r2SCAN predicts that 4H-Cu has a resistivity rise at 300 K of 0.37 % per K, a resistivity at 77 K of 0.28 μΩ cm, a resistivity of 8nm wire along best of three axes at 300 K of 7.5 μΩ cm, a current weighted mean free path at 300 K of 36 nm, a Drude lifetime at 300 K of 31 fs and an electronic thermal conductivity by Wiedemann Franz at 300 K of 370 W/(m K).

HSE06 + SOC predicts that n-type carriers in HfIr₃B₄ in P6₃/m has a Seebeck coefficient at 600 K (doping 1e+18 per cm³) of 6 μV/K, a Seebeck coefficient at 600 K (doping 1e+19 per cm³) of 6 μV/K, a Seebeck coefficient at 600 K (doping 1e+20 per cm³) of 7 μV/K and a Seebeck coefficient at 600 K (doping 1e+21 per cm³) of 11 μV/K.

r2SCAN gives BaPH in R3m a rms displacement along one axis at 298 K (Ba) of 0.111 Å, a rms displacement along one axis at 298 K (P) of 0.117 Å and a rms displacement along one axis at 298 K (H) of 0.199 Å.

r2SCAN gives Sr2Zn2As3 in C2/m a mean on site force constant (Sr) of 73 N/m, a mean on site force constant (Zn) of 71 N/m and a mean on site force constant (As) of 108 N/m.